{"formula": "a single P adatom on Rh(110)", "xc": "transition-state theory on r2SCAN+rVV10 with PBEsol's prefactor", "remark": "this method missed its lab check on barriers; the slab's magnetism may be an artefact", "rate per path of hopping in the easiest direction (25 °C) [s⁻¹]": 6.5e+07, "rate per path of hopping in the easiest direction (100 °C) [s⁻¹]": 5.5e+08, "rate per path of hopping in the easiest direction (250 °C) [s⁻¹]": 6.2e+09, "rate per path of hopping in the easiest direction (400 °C) [s⁻¹]": 2.4e+10}
{"formula": "isolated Mo adatom on Al(111) with 25% W in the top layer", "xc": "transition-state theory on RPBE with r2SCAN+rVV10's prefactor", "remark": "not checked against measurements; the adatom is partly embedded, or the surface buckles under it; the added element's arrangement is assumed", "rate per path of hopping in the easiest direction (25 °C) [s⁻¹]": 1.1e-24, "rate per path of hopping in the easiest direction (100 °C) [s⁻¹]": 3e-17, "rate per path of hopping in the easiest direction (250 °C) [s⁻¹]": 8.8e-09, "rate per path of hopping in the easiest direction (400 °C) [s⁻¹]": 0.00044}